crystal, system, theory, remark, result
amorphous InGaO_x (In/Ga = 2/1), "O atom (bonded to 3 In and 1 Ga; 2.64 Å from the defect) at interstitial H (charge -1; as H on metal; nearest metals In at 1.8 Å, In at 2.0 Å, Ga at 2.7 Å, In at 3.5 Å and In at 3.6 Å)", LAK on r2SCAN geometries, such values missed their lab check; a learned potential made the glass; usually not the lowest form at this charge; includes a lasting rearrangement of the glass, ¹⁷O quadrupole coupling constant (C_Q) 1.05 MHz
"ZrO2 (polar orthorhombic, No. 29) doped with V on 3.12% of cation sites and N on 1.56% of anion sites", "at zero stress, one Zr31VO63N SQS realization, spatially uniform switching, roles of polar and spacer layers exchanged", HSE06 on r2SCAN+rVV10 geometries, not checked against measurements, ferroelectric switching energy barrier 37.5 meV per formula unit
silicon-I, "B_Si–Te_Si pair, net spin moment: 0 μB for charge +1, 1 μB for charge 0", DD-r2SCAN, depends on the cell's size; such values missed their lab check, "Eem^vert (e⁻ capture, initial q = +1) 0.14 eV; optical ionization energy (vertical) for electron detrapping from charge 0 0.19 eV; classical (Franck-Condon) emission energy for radiative hole capture at charge 0 0.96 eV; E_opt (vertical), hole photoionization to the valence band from charge +1 1.01 eV"
product-side complex on the gas-phase silylation pathway from InCl3 + Si2Cl6 to In(SiCl3)Cl2 + SiCl4, spin-zero state, ωB97X-D3(BJ), -, entropy relative to the separated reactants at 298 K and 1 bar -156.6 J/(mol K); sum of Hirshfeld charges on the atoms of the first reactant -0.15 e